Computed values

β-Ga₂O₃ (C2/m) with 4.17% Ta occupancy of the Ga sublattice (N_Ta = 1.6×10²¹ cm⁻³) (ordered array of neutral impurities, 6 nearest-neighbor O, pure host's r2SCAN lattice, spin-orbit coupling neglected) was studied in HSE06 on r2SCAN geometries (remark: not checked against measurements), where its mean energy of the majority-spin Ta d level in the conduction band (above the valence band edge) equals 6.01 eV, its bottom of the majority-spin Ta d level in the conduction band (above the valence band edge) equals 5.94 eV, its top of the majority-spin Ta d level in the conduction band (above the valence band edge) equals 6.09 eV, its filling of the majority-spin Ta d level in the conduction band equals 0.0 % and its share on Ta of the majority-spin Ta d level in the conduction band equals 73 %.